Simulation summary

crystal	space group	functional	remark	magnetization M [Bohr magnetons per atom]
Ba2S2SiTe2	P21/m, no. 11	r2SCAN+rVV10	-	0.00
rutile HfO2	P42/mnm	r2SCAN+rVV10	-	0.00
Ca5CdO6	C2/m	r2SCAN meta-GGA	-	0.00
ordered Ga0.5Al1.5O3	P-1, no. 2	r2SCAN meta-GGA	-	0.00
CaOSc2	R-3m, no. 166	r2SCAN meta-GGA	-	0.00
Al3Hf2Ni	P63/mmc, no. 194	r2SCAN meta-GGA	the magnetic order is undecided	0.22
SbSc4Te3	I4/mmm, no. 139	r2SCAN meta-GGA	-	0.00
Sr8Cu8BrF31	Cm	r2SCAN+U	the magnetic order is undecided	0.00